{"formula": "H solute at the (11-24)[1-100] symmetrical tilt grain boundary in hcp Ru", "case": "areal solute density 1/0.65 nm⁻²", "xc": "PBEsol", "remark": "only its sign in r2SCAN was checked against measurements", "Rice-Wang change in the work of separation per solute atom (negative if embrittling) (solute at its most stable site on either fracture surface) [eV]": -0.44}
{"formula": "amorphous phase of In-Ga-Zn-O with 1:1:2 cation stoichiometry", "case": "O atom (bonded to 1 In, 1 Ga and 1 Zn at 1.82 to 2.03 Å), pristine, quenched model 2", "xc": "r2SCAN", "remark": "such values missed their lab check; a learned potential made the glass", "quadrupole coupling C_Q of ¹⁷O [MHz]": 4.68, "field-gradient asymmetry η": 0.35}
{"formula": "monoclinic ZrO2", "sg": "P21/c", "case": "Mn migration by the interstitial mechanism, path: the lowest for long-range travel along one line, charge +3", "xc": "r2SCAN", "remark": "a rival form or path lies close; the supercell may bias an open shell's anisotropy; it may have changed its form; not checked against measurements", "migration barrier at +2% biaxial strain in the (001) plane [eV]": 2.656}
{"formula": "bare (110)-oriented molybdenum surface", "case": "surface Mo atom (bonded to 10 Mo, and to O and C of the adsorbate; 0.1 Å above the adsorbate-free surface's top heavy atom) beside the adsorbed product of the step OMe* → O* + CH3* (earlier: OMe is adsorbed alone), at a coverage of 0.89/nm²", "xc": "PBEsol ΔSCF on r²SCAN+rVV10 geometries", "remark": "the product may have lower forms", "core-level Mo 3d5/2 binding energy (from the Fermi level, calibrated to one measured line) [eV]": 227.89, "core-level Mo 3d5/2 binding-energy shift (relative to the substrate's own line) [eV]": 0.00}
{"formula": "an isolated pair of neutral Zr and Bi atoms", "case": "lowest electronic state found, relative to the separate atoms", "xc": "scalar-relativistic r²SCAN", "remark": "not checked against measurements", "interaction energy (0.35 Å apart) [eV]": 11119.5, "interaction energy (0.4 Å apart) [eV]": 7657.0, "interaction energy (0.45 Å apart) [eV]": 5363.8, "interaction energy (0.5 Å apart) [eV]": 3849.5, "interaction energy (0.6 Å apart) [eV]": 2134.2, "interaction energy (0.7 Å apart) [eV]": 1257.2}
{"formula": "Cl on O's site in a stack of amorphous Al2O3 between Mo(110) electrodes", "case": "1.8 Å from the electrode's outer plane at interface 1, at a site bonded to 1 Al + 3 Mo, 8.9×10¹³ per cm²", "xc": "r2SCAN", "remark": "one site in one model; includes another atom's leaving its site; includes a wider rearrangement of the stack; not checked against measurements", "formation energy at the electrode's Fermi level (against Cl2 molecules and O2 molecules) [eV]": 3.28}
{"formula": "Si4O5N2/Si(001) stack", "case": "Si atom (bonded to 2 O at 1.64 to 1.66 Å and 2 Si at 2.42 to 2.45 Å; 0.7 Å from the defect's centre; at the interface) at a Si vacancy (charge -2; 0.6 Å into the Si from the interface) in a stack", "xc": "r²SCAN ΔSCF on HSE06 geometries", "remark": "atoms' shifts narrowly missed their lab check; one small model of the interface; atoms move off their sites; the frozen core made Si's shifts 12% too large in test molecules", "core-level Si 2p binding-energy shift (relative to the same atom without the defect) [eV]": 1.14}
{"formula": "corundum-type gallium oxide", "case": "Li at an interstitial site, +1 charge state, 1 × 10²⁰ defects per cm³, excluding scattering by free carriers, isotropic average", "xc": "r²SCAN + T-matrix and Boltzmann transport", "remark": "this method missed its lab check on dopants that give free carriers; the defect's scattering is probably a little low", "reduction of the lattice thermal conductivity at 300 K [%]": 6.1, "added thermal resistivity at 300 K [m K/kW]": 4.0}
{"formula": "bixbyite indium oxide", "case": "Os incorporated on the In sublattice, most stable configuration of each charge state", "xc": "HSE06", "remark": "the supercell may bias an open shell's anisotropy; its two charges lie on unlike sites or axes; not checked against measurements", "transition level above the valence band top at a hydrostatic volume change of -1.5% (+3/+2) [eV]": 0.541, "transition level above the valence band top at a hydrostatic volume change of +1.5% (+3/+2) [eV]": 0.666, "transition level above the valence band top at -2% biaxial strain in the (001) plane in the most favourable orientation (+3/+2) [eV]": 0.523, "transition level above the valence band top at +2% biaxial strain in the (001) plane in the most favourable orientation (+3/+2) [eV]": 0.699, "transition level above the valence band top at -1% strain under uniaxial stress along [110] in the most favourable orientation (+3/+2) [eV]": 0.576, "transition level above the valence band top at +1% strain under uniaxial stress along [110] in the most favourable orientation (+3/+2) [eV]": 0.616}
{"formula": "pseudomorphic Fe on bare TiC(100)", "xc": "r²SCAN+rVV10", "remark": "this method missed its lab check on wetting", "energy per atom to add monolayer 1 from the unstrained bulk metal (negative if it wets) [eV]": 0.97, "energy per atom to add monolayer 2 from the unstrained bulk metal [eV]": -0.37, "energy per atom to add monolayer 3 from the unstrained bulk metal [eV]": 0.21, "change in surface energy from the first monolayer, against the bulk metal [J/m²]": 1.67, "binding energy per atom of the first monolayer against free atoms (positive if bound) [eV]": 3.91}
{"formula": "WS2/Ga2S3 heterobilayer with polar α-In2Se3-type Ga2S3", "case": "2×2 on √3×√3 R30°, polar layer lattice-matched by strain and polarized toward WS2, contact on its tetrahedral side", "xc": "optB86b-vdW", "remark": "not checked against measurements", "valence band offset (WS2's edge minus the polar layer's) [eV]": -0.210, "valence band edge of WS2 relative to the vacuum below the polar layer [eV]": -7.216, "conduction band offset (WS2's edge minus the polar layer's) [eV]": 0.030, "conduction band edge of WS2 relative to the vacuum below the polar layer [eV]": -5.321}
{"formula": "the gas-phase reaction Re(SiH3)(CO)5 → Re(CO)5 + SiH3", "xc": "a collision-limit estimate on PBE0-D3(BJ)", "remark": "not checked against measurements", "log10 of an upper bound on the high-pressure rate constant in s⁻¹ (200 °C)": -11.7, "log10 of an upper bound on the high-pressure rate constant in s⁻¹ (300 °C)": -6.4, "log10 of an upper bound on the high-pressure rate constant in s⁻¹ (400 °C)": -2.7}
{"formula": "reaction Si2* → 2 Si* on Ru/Si-terminated CsCl-type RuSi(110)", "xc": "r²SCAN+rVV10//rev-vdW-DF2", "remark": "the same calculation in rev-vdW-DF2 missed its lab check", "activation barrier from the adsorbed reactant [eV]": 0.97}
{"formula": "interstitial B at the coincidence interface of tetragonal MoSi2(110) with β-Si3N4(0001)", "case": "one solute per 0.53 nm² of interface, lattice-matched at 3:1 surface cells with a 29.9° twist, mismatch strain of 3.1% and 2.8% taken up by Si3N4", "xc": "PBEsol", "remark": "the same calculation in r2SCAN missed its lab check; an idealized interface, with no sites tried inside the Si3N4; the fracture surfaces are metastable; includes a transfer of charge that parted faces wouldn't have", "Rice-Wang change in the work of separation per solute atom (negative if embrittling) (solute on the Si3N4 fracture surface) [eV]": 0.54}
{"formula": "an O vacancy with added H near the interface of amorphous SiO2 on amorphous InGaZnO4", "case": "1.3 Å into the amorphous InGaZnO4 from interface 1", "xc": "HISS", "remark": "one site in one model; a metastable level in HSE06; the glass itself may hold the carrier; the passivant doesn't stay bonded at the defect; includes a wider rearrangement of the stack; the same calculation in HSE06 missed its lab check", "transition level above valence band of amorphous InGaZnO4 (+2/+1) [eV]": 2.72}
{"formula": "SiI3N(CH3)2(ads) on the mixed Mo–Si termination of tetragonal MoSi2(110)", "xc": "rev-vdW-DF2", "remark": "this method missed its lab check", "adsorption energy (negative if bound) [eV]": -2.88, "formation energy (against CH4(g), NH3(g), SiH4(g), HI(g) and H2(g)) [eV]": -3.54}